Computed values

HSE06 on r2SCAN geometries gives an O atom (bonded to 3 In and 1 Zn; 2.65 Å from the defect) at interstitial H (charge -1; as H on metal; nearest metals Zn at 1.7 Å, Zn at 1.8 Å, In at 3.1 Å, In at 3.4 Å and Zn at 3.7 Å) in amorphous InGaZnO4 of low density (5.24 g/cm³) (remark: such values missed their lab check; a learned potential made the glass; the structure isn't a minimum in HSE06; usually not the lowest form at this charge; includes a lasting rearrangement of the glass) a quadrupole coupling C_Q of ¹⁷O of -2.42 MHz.
r²SCAN gives a freestanding 1.72-nm-thick (100)-oriented thin film of tantalum arsenide (TaAs) [I41md] (10 monolayers) (remark: not checked against measurements) an excess energy over the bulk crystal (0 K) of 0.303 eV/atom and an excess energy per nominal surface area (0 K) of 2.41 J/m².
LC-ωPBE-D3(BJ)/SMD//B3LYP-D4 predicts that neutral Si–N hydrolysis of Si(NHSiH3)F2-NHSiH3 (Si3N4 cluster model) in water (pure water, 3 explicit water molecules added, via the associative pathway) (remark: this method missed its lab check; in ωB97M-V/SMD it lies below a neighboring minimum, so is no barrier from that side) has a Gibbs energy of the second transition state relative to the separated reactants (H transfer, 25 °C) of 28.7 kJ/mol and a Gibbs energy of the third transition state relative to the separated reactants (H transfer, 25 °C) of 28.6 kJ/mol.
ωB97M-V//ωB97X-D3(BJ) predicts that gaseous Ti(NMe2) (name: (dimethylamido)titanium) has a Ti 4s share of the extra electron's orbital in the relaxed anion of 77 %, a Ti 3d share of the extra electron's orbital in the relaxed anion of 5 %, a share of the extra electron's orbital in the relaxed anion that lies outside the free atoms' occupied shells of 17 % and a root-mean-square radius of the extra electron's orbital in the relaxed anion of 2.7 Å.
ωB97M-V//ωB97X-D3(BJ) predicts that the gas-phase dissociation TaF4(NHMe) → TaF4 + NHMe (remark: not checked against measurements) has a bond dissociation energy at 0 K of 3.99 eV.
B3LYP-D4/C-PCM gives the second intermediate in the aqueous cleavage of the Si-N bond of SiCl(OH)2-NHSiH3 (a cluster model of nitride with leftover Cl) by water (3 further explicit waters, in pure water, associative path; at this point: adduct) a Si-N distance (bond to the leaving group) of 1.759 Å.
HSE06 ΔSCF on r2SCAN+rVV10 geometries gives a C atom (in C5H11O2; bonded to 4 C) of reacted tBuCOOH (turned into C5H11O2 (with H from the slab, on Si)) on (2×1)-reconstructed Si0.5Ge0.5(100) with each dimer atom capped by a single H (adsorbed at a surface density of 0.82 × 10¹⁴ per cm²) (remark: not checked against measurements; one random arrangement of the alloy; other products may be lower) a core-level C 1s binding-energy shift (relative to C bonded to 4 C in gaseous tBuCOOH) of -1.41 eV.
r2SCAN+rVV10 gives the band of the symmetric N-H stretch of NH2 bonded to Si (one mode per cell) at the reacting site after the step NH3(g) → NH2* + H* (at the two atoms of one dimer (bare Si and bare Si)) on clean Si(001)-(2×1) surface (A_cell = 2.4 nm²) (remark: not checked against measurements; this method's intensities are noisy on Si and Ge, and weak ones by twofold or more; the product may have lower forms) an infrared intensity (per cell, field normal to the surface) of 3.6 km/mol.